Simulation summary

crystal; space group; case; functional; remark; WF [eV]
SrCuMnGe2; I-4m2; (100) surface, 4.2 Å film; HISS; -; 3.2
orthorhombic HfSiW (100) surface; Pnma, orthorhombic; 13.8 Å film; r2SCAN; -; 3.4
monoclinic CoNi2Pt3 (100) surface; C2/m, monoclinic; 12.9 Å film; HSE06; doubtful; 4.8
Hf2IrPd; -; (001) thin film, about 9 Å thick (on the ordered crystal's own axes), with Rh for the outermost Ir; LDA; -; 3.9
orthorhombic Al2Mo (001) surface; Cmcm, orthorhombic; 9.2 Å film; r2SCAN; -; 4.3
SrCu; -; (11-20) film, about 8 Å thick, with Li for the outermost Cu; HSEsol; -; 3.0
orthorhombic As2CoCr (100) surface; Pmn21, orthorhombic; 6.9 Å film; HSE06; -; 4.9
monoclinic HfSe8TaTi2; C2/m, monoclinic; freestanding sheet, 1 layer; r2SCAN+D3(BJ); -; 5.2
monoclinic Cu2NiSn4 (001) surface; C2/m, monoclinic; 5.1 Å film; r2SCAN; doubtful; 4.4
rhombohedral C4VWZr2 (11-20) surface; R3m, rhombohedral; 4.7 Å film; N12; -; 3.5
tetragonal ordered In0.5Ga0.5As0.5Sb0.5 (110) surface; P4mm, tetragonal; 10.8 Å film; r2SCAN; -; 4.3
AgMgSc4; -; (101) thin film, about 13 Å thick, with Y for the outermost Sc; HSE06; -; 3.0
CaMgPt2Al2; P-3m1; (10-10) surface, 7.6 Å film; PBEsol; -; 4.3
CaCuIn2; Cmcm; (010) surface, 5.3 Å film; BLYP; doubtful; 2.8
cubic F6K2NaZn (110) surface; Fm-3m, cubic; 8.8 Å film; PBEsol; -; 7.6
orthorhombic SiZnZr2 (010) surface; Amm2, orthorhombic; 7.6 Å film; rev-vdW-DF2; -; 4.0
SrCa2In2Ge; Cmcm; (010) surface, 17.5 Å film; HSE06; -; 2.8
V4InAlC2; P-6m2; (11-20) surface, 5.9 Å film; PBEsol; -; 4.0
monoclinic C4MoTi3 (010) surface; C2/m, monoclinic; 7.6 Å film; PBEsol; -; 4.0
Ba3LaS4; P2/c; (010) surface, 8.7 Å film; r2SCAN+SOC; -; 1.4
trigonal Co3RhRu2 (11-20) surface; P3m1, trigonal; 3.9 Å film; r2SCAN; doubtful; 4.4
cubic PoSe3 (001) surface; Im-3m, cubic; 8.8 Å film; r2SCAN; -; 4.5
orthorhombic C3Ge2Si4Sn; Imm2, orthorhombic; freestanding sheet, 2 layers; optB88-vdW; doubtful; 5.0
Ag2Cu3; -; (101) thin film, about 8 Å thick; vdW-DF-cx; -; 4.3
monoclinic Pb4Se2SnTe3 (010) surface; C2/m, monoclinic; 6.7 Å film; PBEsol; -; 4.2
tetragonal Rh5Ru4 (100) surface; I4/mmm, tetragonal; 8.0 Å film; r2SCAN; -; 4.4
orthorhombic InLa2 (010) surface; Pnma, orthorhombic; 11.1 Å film; BEEF-vdW; -; 3.3
YMnSiN; -; (100) film, about 7 Å thick (on the ordered crystal's own axes), with Fe for the outermost Mn; r2SCAN; -; 3.8
ThIrAl; P-62m; (10-10) surface, 12.3 Å film; r2SCAN+D3(BJ); -; 2.8
rhombohedral Au4InMgSc2 (11-20) surface; R-3m, rhombohedral; 7.0 Å film; AM05; -; 3.8
NRhZr3; -; (110) thin film, about 9 Å thick (on the ordered crystal's own axes), with Hf for the outermost Zr; MS0; -; 3.4
Ti5ZnGa2; I4/mmm; (100) surface, 6.0 Å film; LDA; -; 3.7